{"formula": "RhPt2Sn", "sg": "P4/mmm, #123", "xc": "hybrid DFT (HSE06)", "average volume per atom [Å³ per atom]": 15.7}
{"formula": "YSc2InN4", "sg": "Pmm2, #25", "case": "biaxially strained by +1% in the (010) plane", "xc": "SCAN0", "calculated VBM–CBM gap [eV]": 2.79}